DFT results

We ran r²SCAN+D3(BJ)-ATM on a neutral aluminum interstitial in monoclinic ordered Ga<sub>0.5</sub>Al<sub>0.5</sub>N (Cm, no. 8) (36-atom host supercell, chemical potentials taken from the elemental phases) (remark: doubtful: it includes the strain energy of another functional's geometry) and found that its formation energy is 7.6 eV. When a neutral boron interstitial in hexagonal Nb<sub>3</sub>ZrB<sub>8</sub> (P6/mmm, no. 191) (24-atom host supercell, chemical potentials taken from the elemental phases) is calculated with PBE, the formation energy is 6.0 eV. We ran LDA on a neutral hafnium vacancy in orthorhombic ZrTa<sub>2</sub>HfSi<sub>4</sub> (Pmm2, no. 25) (32-atom host supercell, chemical potentials taken from the elemental phases) and found that its formation energy is 2.7 eV. When a neutral Si-on-Ge antisite (site 2 of 4) in Ge2SiN4 (Pm) (28-atom cell, from the pure elements) is calculated with PBE (remark: doubtful: it includes the strain energy of another functional's geometry), the formation energy is -2.7 eV. We ran PBEsol on neutral selenium on the sulfur site in a sheet of MoSSe (36-atom host supercell, chemical potentials taken from the elemental phases) and found that its formation energy is 0.4 eV. We ran MACE-MPA-0+D3(BJ) (machine-learned potential) on a neutral selenium vacancy (site 3 of 3) in trigonal MoWSe<sub>3</sub>Te (P3m1, no. 156) (24-atom host supercell, chemical potentials taken from the elemental phases) and found that its formation energy is 3.0 eV. We ran PET-OMat-S (machine-learned potential) on a neutral silver vacancy in tetragonal Al<sub>2</sub>AgTi (P4/mmm, no. 123) (32-atom host supercell, chemical potentials taken from the elemental phases) and found that its formation energy is 0.5 eV. We ran r²SCAN+D4 on a neutral phosphorus vacancy (site 1 of 2) in tetragonal Ga<sub>4</sub>NP<sub>3</sub> (P-4m2, no. 115) (32-atom host supercell, chemical potentials taken from the elemental phases) and found that its formation energy is 3.5 eV. We ran PBE on a neutral zinc vacancy in tetragonal ZnCaF<sub>4</sub> (I4<sub>1</sub>/a, no. 88) (24-atom host supercell, chemical potentials taken from the elemental phases) (remark: doubtful) and found that its formation energy is 8.5 eV. We ran PBE on neutral indium on the gallium site (6-fold site) in monoclinic AlGa<sub>2</sub>InO<sub>6</sub> (Cm, no. 8) (30-atom host supercell, chemical potentials taken from the elemental phases) and found that its formation energy is 0.5 eV. We ran MACE-MPA-0 (machine-learned potential) on a neutral titanium vacancy in hexagonal TiBeB (P-6m2, no. 187) (24-atom host supercell, chemical potentials taken from the elemental phases) and found that its formation energy is 4.7 eV. We ran LDA on a neutral Al vacancy in Nb2CAl MAX phase (P63/mmc) (32-atom cell, from the pure elements) (remark: doubtful: it includes the strain energy of another functional's geometry) and found that its formation energy is 3.5 eV.